{"formula": "diffusion of the Ru vacancy along the Σ7 (321)[-111] symmetric tilt grain boundary in CsCl-type RuAl", "xc": "PBEsol", "remark": "not checked against measurements", "segregation energy from the same defect in bulk RuAl (negative if bound) [eV]": -1.05}